low-density amorphous structure of InGaZnO4 at 4.75 grams per cubic centimetre, O atom (bonded to 1 In, 2 Ga and 1 Zn at 1.89 to 2.34 Å), undefected host, quenched structure no. 8 by DFT-r2SCAN (remark: such values missed their lab check; a learned potential made the glass) => ¹⁷O quadrupole coupling constant (C_Q) 4.02 MHz, quadrupolar asymmetry parameter ηQ 0.30
amorphous multicomponent oxide with In, Ga and Zn cations in a mole ratio of 4:2:3, O atom (bonded to 2 In and 2 Ga at 1.88 to 2.44 Å), undefected host, quenched structure no. 5 by DFT-r2SCAN (remark: such values missed their lab check; a learned potential made the glass) => ¹⁷O quadrupole coupling constant (C_Q) 4.67 MHz, quadrupolar asymmetry parameter ηQ 0.57